{"compound": "HfO2", "space_group": "Pca21", "system": "substitutional lutetium on the hafnium site (LuHf), charge 0, spin 1/2, about C1 symmetry, nucleus: Hf with 7 O at 2.03 to 2.21 Å, 2.18 Å from the atom with the most spin", "method": "PBEsol on HSE06 geometries", "remark": "a lower, rearranged state exists; the defect's images may have set the spin's place; the electron may be partly the host's own; the isotropic part lacks core polarization", "isotropic hyperfine coupling constant of ¹⁷⁷Hf [MHz]": -16.7, "¹⁷⁷Hf dipolar HFC A_dip (A∥ = A_iso + 2A_dip) [MHz]": 0.36}